Simulation summary

rhombohedral Ti5CN4 [#166], N_C[0], 40-atom supercell; PBEsol; mean radial displacement of the defect's first coordination shell (positive outward): 0.003 angstrom; maximum displacement of a host atom from its unrelaxed position: 0.018 angstrom
Hf2Ta3C5 [C2/m], neutral C vacancy (next to 3 Hf and 3 Ta), 30-atom cell; PBEsol; mean radial displacement of the defect's first coordination shell (positive outward): 0.078 angstrom; maximum displacement of a host atom from its unrelaxed position: 0.101 angstrom
trigonal SnGeSi [#156], v_Si[0] (next to 3 Ge and 1 Sn), 24-atom supercell; r2SCAN; mean radial displacement of the defect's first coordination shell (positive outward): -0.037 angstrom; maximum displacement of a host atom from its unrelaxed position: 0.519 angstrom
beta′-MoO3, v_Mo[0] (site 1 of 2), 32-atom supercell; PBEsol; mean radial displacement of the defect's first coordination shell (positive outward): -0.501 angstrom; maximum displacement of a host atom from its unrelaxed position: 1.470 angstrom